Calculated properties

an O vacancy near the interface between amorphous HfO2 and monolayer WSe2, HfO2 on top (6.3 Å into the amorphous HfO2 from interface 1, total charge 0, reaction: among the atoms of the O vacancy + H2, a step that breaks Hf-O, Hf-O, Hf-O and Hf-H and forms Hf-H and Hf-O) was studied in HSE06+D3(BJ) + transition-state theory with a kT/h prefactor (remark: one path at one site in one model; a more direct path may be much lower; the start differs between HSE06 and r2SCAN; not checked against measurements), where its log10 of the forward rate constant (s⁻¹) from the ZPE-corrected barrier at 125 °C equals 10.3 and its log10 of the forward rate constant (s⁻¹) from the ZPE-corrected barrier at 400 °C equals 11.6.
Within LC-ωPBE + transition-state theory with a kT/h prefactor, a Ge3≡Ge• dangling bond near the GeO2/Ge(001) interface (1.5 Å into the Ge from interface 2, total charge 0, reaction: Ge• + HF → Ge-F + H) (remark: one path at one site in one model; the released atom ends up bonded, not free; not checked against measurements) is found to have a log10 of the forward rate constant (s⁻¹) from the ZPE-corrected barrier at 125 °C of -9.0, a log10 of the forward rate constant (s⁻¹) from the ZPE-corrected barrier at 400 °C of 0.2, a log10 kr (s⁻¹, ZPE-corrected, T = 125 °C) of 3.2 and a log10 kr (s⁻¹, ZPE-corrected, T = 400 °C) of 7.4.
a Si dangling bond (backed by three O) near the interface of SiO2 on Si0.5Ge0.5(001) strained to Si (3.6 Å into the amorphous SiO2 from interface 2, total charge 0, reaction: Si-H + H2O → Si-OH + H2) was studied in RPBE + transition-state theory with a kT/h prefactor (remark: one path at one site in one model; an end point may not be fully relaxed; not checked against measurements), where its log10 of the forward rate constant (s⁻¹) from the ZPE-corrected barrier at 125 °C equals -2.9 and its log10 of the forward rate constant (s⁻¹) from the ZPE-corrected barrier at 400 °C equals 3.8.
near-interface oxygen vacancy in a-La2O3/a-SiO2 (5.9 Å into the amorphous SiO2 from interface 1, total charge 0, reaction: Si-Si + H2 → Si-H + H-Si) was studied in HISS + transition-state theory with a kT/h prefactor (remark: one path at one site in one model; not checked against measurements), where its log10 of the forward rate constant (s⁻¹) from the ZPE-corrected barrier at 125 °C equals -14.5, its log10 of the forward rate constant (s⁻¹) from the ZPE-corrected barrier at 400 °C equals -3.1, its log10 kr (s⁻¹, ZPE-corrected, T = 125 °C) equals -21.3 and its log10 kr (s⁻¹, ZPE-corrected, T = 400 °C) equals -7.1.
Within RPBE + transition-state theory with a kT/h prefactor, a near-interface O dangling bond back-bonded to two Hf for amorphous HfO2 on monolayer MoS2 (1.5 Å into the amorphous HfO2 from interface 2, total charge 0, reaction: O-H + H′2 → O-H′ + HH′) (remark: one path at one site in one model; may include a change elsewhere in the stack; not checked against measurements) is found to have a log10 of the forward rate constant (s⁻¹) from the ZPE-corrected barrier at 125 °C of -9.3, a log10 of the forward rate constant (s⁻¹) from the ZPE-corrected barrier at 400 °C of 0.0, a log10 kr (s⁻¹, ZPE-corrected, T = 125 °C) of -5.2 and a log10 kr (s⁻¹, ZPE-corrected, T = 400 °C) of 2.4.
a regular O atom near the interface of amorphous Al2O3 on ZnO(11-20) (5.3 Å into the amorphous Al2O3 from interface 2, total charge +1, reaction: among the atoms of O-H, a step that breaks O-Al, Al-O, Al-O, Al-O and O-H and forms O-H, Al-O, Al-O, Al-O, Al-O and Al-O) was studied in HISS + transition-state theory with a kT/h prefactor (remark: one path at one site in one model; a more direct path may be much lower; HSE06 and r2SCAN have different tops; not checked against measurements), where its log10 of the forward rate constant (s⁻¹) from the ZPE-corrected barrier at 125 °C equals -4.0 and its log10 of the forward rate constant (s⁻¹) from the ZPE-corrected barrier at 400 °C equals 3.1.
Within HSE06 + transition-state theory with a kT/h prefactor, a Ge3≡Ge• dangling bond near the SiO2/Ge(001) interface (1.1 Å into the Ge from interface 2, total charge +1, reaction: Ge-H + H in a bond of the channel → bare Ge + H2) (remark: one path at one site in one model; not checked against measurements) is found to have a log10 of the forward rate constant (s⁻¹) from the ZPE-corrected barrier at 125 °C of 1.9 and a log10 of the forward rate constant (s⁻¹) from the ZPE-corrected barrier at 400 °C of 6.6.
Within HISS + transition-state theory with a kT/h prefactor, Al2SiO5/GaN(0001) interface with a nearby oxygen vacancy (3.0 Å into the amorphous Al2SiO5 from interface 1, the Ga face, (0001), of GaN against Al2SiO5, total charge 0, reaction: the O vacancy + H2 → 2 H on its cations) (remark: one path at one site in one model; may include a change elsewhere in the stack; not checked against measurements) is found to have a log10 of the forward rate constant (s⁻¹) from the ZPE-corrected barrier at 125 °C of 2.7, a log10 of the forward rate constant (s⁻¹) from the ZPE-corrected barrier at 400 °C of 7.1, a log10 kr (s⁻¹, ZPE-corrected, T = 125 °C) of -5.2 and a log10 kr (s⁻¹, ZPE-corrected, T = 400 °C) of 2.4.
an N dangling bond (backed by three Ga) near the interface of SiO2 on the polar faces of GaN (0.9 Å into the GaN from interface 2, the N face, (000-1), of GaN against SiO2, total charge 0, reaction: N-H → bare N + H on a nearby anion) was studied in HSE06 + transition-state theory with a kT/h prefactor (remark: one path at one site in one model; not checked against measurements), where its log10 of the forward rate constant (s⁻¹) from the ZPE-corrected barrier at 125 °C equals 0.3 and its log10 of the forward rate constant (s⁻¹) from the ZPE-corrected barrier at 400 °C equals 5.7.
near-interface O vacancy in HfO2/Si(001) (1.0 Å into the amorphous HfO2 from interface 2, the lower (001) face of Si against HfO2, total charge +1, reaction: H in the O vacancy → the vacancy + H on a nearby anion) was studied in HSE06 + transition-state theory with a kT/h prefactor (remark: one path at one site in one model; not checked against measurements), where its log10 of the forward rate constant (s⁻¹) from the ZPE-corrected barrier at 125 °C equals -5.5, its log10 of the forward rate constant (s⁻¹) from the ZPE-corrected barrier at 400 °C equals 2.2, its log10 kr (s⁻¹, ZPE-corrected, T = 125 °C) equals 5.4 and its log10 kr (s⁻¹, ZPE-corrected, T = 400 °C) equals 8.7.
a Si dangling bond (backed by two C and one O) near the interface of SiO2 on 3C-SiC(001) (0.8 Å into the 3C-SiC from interface 2, total charge 0, reaction: Si• + H2 → Si-H + H) was studied in HISS + transition-state theory with a kT/h prefactor (remark: one path at one site in one model; the same calculation in HSE06 missed its lab check), where its log10 of the forward rate constant (s⁻¹) from the ZPE-corrected barrier at 125 °C equals -1.6, its log10 of the forward rate constant (s⁻¹) from the ZPE-corrected barrier at 400 °C equals 4.6, its log10 kr (s⁻¹, ZPE-corrected, T = 125 °C) equals 10.9 and its log10 kr (s⁻¹, ZPE-corrected, T = 400 °C) equals 11.9.
a C dangling bond (backed by three C) near the interface of SiO2 on diamond(111) (0.7 Å into the diamond from interface 1, total charge 0, reaction: C• + HF → C-F + H) was studied in HSE06 + transition-state theory with a kT/h prefactor (remark: one path at one site in one model; not checked against measurements), where its log10 of the forward rate constant (s⁻¹) from the ZPE-corrected barrier at 125 °C equals -25.0, its log10 of the forward rate constant (s⁻¹) from the ZPE-corrected barrier at 400 °C equals -9.3, its log10 kr (s⁻¹, ZPE-corrected, T = 125 °C) equals -0.6 and its log10 kr (s⁻¹, ZPE-corrected, T = 400 °C) equals 5.2.
Si dangling-bond defect backed by Ge, O and Si, one each, near the interface of HfO2/SiO2 on Si0.5Ge0.5(001) strained to Si (0.7 Å into the Si0.5Ge0.5 from interface 1, the upper (001) face of Si0.5Ge0.5 against SiO2, total charge 0, reaction: Si• + NH3 → Si-NH2 + H) was studied in HSE06 + transition-state theory with a kT/h prefactor (remark: one path at one site in one model; the molecule starts bonded to another atom; the released atom ends up bonded, not free; more than one step, with one saddle converged; not checked against measurements), where its log10 of the forward rate constant (s⁻¹) from the ZPE-corrected barrier at 125 °C equals -20.3 and its log10 of the forward rate constant (s⁻¹) from the ZPE-corrected barrier at 400 °C equals -6.5.
an As3≡Ga• dangling bond near the Al2O3/In0.5Ga0.5As(110) interface (0.8 Å into the In0.5Ga0.5As from interface 2, the lower (110) face of In0.5Ga0.5As against Al2O3, total charge 0, reaction: Ga-H → bare Ga + H in a nearby bond) was studied in r2SCAN + transition-state theory with a kT/h prefactor (remark: one path at one site in one model; the bonds that change differ from those named; not checked against measurements), where its log10 of the forward rate constant (s⁻¹) from the ZPE-corrected barrier at 125 °C equals -4.5 and its log10 of the forward rate constant (s⁻¹) from the ZPE-corrected barrier at 400 °C equals 2.8.
Within r2SCAN + transition-state theory with a kT/h prefactor, a Si dangling bond (backed by three Si, a centre of the Pb family) near the interface of SiO2 on Si0.75Ge0.25(110) with the in-plane lattice parameter of the Si0.75Ge0.25 fixed to that of Si (0.7 Å into the Si0.75Ge0.25 from interface 2, total charge -1, reaction: Si-H → H in one of that atom's back bonds) (remark: one path at one site in one model; a carrier stays in the bands, so the reacting atoms have another charge; the same calculation in HSE06 missed its lab check) is found to have a log10 of the forward rate constant (s⁻¹) from the ZPE-corrected barrier at 125 °C of -11.1 and a log10 of the forward rate constant (s⁻¹) from the ZPE-corrected barrier at 400 °C of -1.1.
Within HSE06 + transition-state theory with a kT/h prefactor, near-interface oxygen vacancy in a-Al2O3/a-SiO2 (5.2 Å into the amorphous Al2O3 from interface 1, total charge +2, reaction: H in the O vacancy + H on a nearby anion → the vacancy + H2) (remark: one path at one site in one model; an end point may not be fully relaxed; may include a change elsewhere in the stack; not checked against measurements) is found to have a log10 of the forward rate constant (s⁻¹) from the ZPE-corrected barrier at 125 °C of 7.3 and a log10 of the forward rate constant (s⁻¹) from the ZPE-corrected barrier at 400 °C of 9.8.